Calculated properties

compound	symmetry	system	method	remark	result	observed
strontium ruthenium oxide (SrRu2O6)	P-31m	Vac_Ru^{×}, Ru-rich limit	r2SCAN	-	formation energy 6.21 eV	-
Ca2VO4Cl	Pbcm	Cl on O's site, site 8e at 0.46 0.23 0.62	r2SCAN with HSE06 band edges	-	emission width at 300 K (hole capture at charge 0) 0.69 eV	-
stillwellite-type barium borophosphate	-	C_O, Wyckoff 6c, x = 0.14, y = 0.32, z = 0.96	HSE06	-	transition level above valence band (+2/+1) 1.68 eV; transition level below conduction band (+2/+1) 5.85 eV; transition level above valence band (-1/-2) 4.91 eV; transition level below conduction band (-1/-2) 2.62 eV	-
copper magnesium tin telluride (Cu2MgSnTe4)	P-42m	(100) slab, outermost layer a half-occupied layer of CuSn, subsurface 2 Te	r2SCAN+rVV10	-	surface energy 0.58 J/m²	-
DyZn12 intermetallic	I4/mmm	(110) slab, outermost layer a half-occupied layer of Zn, subsurface 2 Zn and 2 Zn	r2SCAN	-	surface energy 1.32 J/m²	-
InAl4Sb5	Imm2	C on Sb's site, site 4d at 0 0.3 0.25	r2SCAN+rVV10 with HSE06 band edges	-	transition level above valence band (0/-1) 0.03 eV; transition level below conduction band (0/-1) 1.57 eV	-
zincblende zinc sulfide	F-43m	Cl_S-Na_Zn	HSE06	-	binding energy (positive if they attract) (Fermi level at the valence band's top) 0.92 eV; binding energy (positive if they attract) (Fermi level at mid-gap) 0.92 eV; binding energy (positive if they attract) (Fermi level at the conduction band's bottom) 0.92 eV; binding energy (positive if they attract) (between neutral defects) 4.29 eV	-
Ga1.5Al0.5O3	C2/m	random solid solution	r2SCAN	-	mean nearest neighbour distances (Ga–O) 1.93 Å; mean nearest neighbour distances (Al–O) 1.87 Å	-
body-centered cubic gold	-	(211) slab, outermost layer a half-occupied layer of Au, subsurface Au	r2SCAN	-	work function 5.08 eV	Au (Fm-3m): work function 5.1 eV (approximate)
Cu2CdSiSeS3	Cm	(001) surface, ending in half a plane of Cu over SeS, from the bulk band edges	HSE06	-	electron affinity 3.32 eV	-
CuSiO3	Pmma	(001) surface, ending in O (out of SiO) over Si (out of SiO) and 2 O	r2SCAN+rVV10	-	moment within spheres of topmost atoms (Cu) 0.71 μB	-
strontium nickel rhodium oxide (Sr3NiRhO6)	R-3c	-	r2SCAN	-	magnetisation 0.080 T; spin polarisation at Fermi level 100 %	-
molybdenum mononitride	P63/mmc	molybdenum–nitrogen anti-site defect pair, charge: 0	r2SCAN	ends as another defect, in which an exchanged atom lies far from the site that it was given	energy to exchange two nearby atoms 10.38 eV	-
barium disilicide	P6/mmm	(10-10) slab, outermost layer a half-occupied layer of Ba, subsurface Si	r2SCAN	-	tensile surface stress averaged over directions 1.4 N/m	-
hexagonal-diamond Ge	P63/mmc	Ga on Ge's site, in the growth that favours it most	r2SCAN with HSE06 band edges	-	formation energy with Fermi level in mid gap -0.21 eV	-
Y2PdAl8 intermetallic	P4/mmm	(113) slab, outermost layer 2 Al, subsurface YAl	r2SCAN	-	outer atoms move out from slab middle (Al) 0.02 Å	-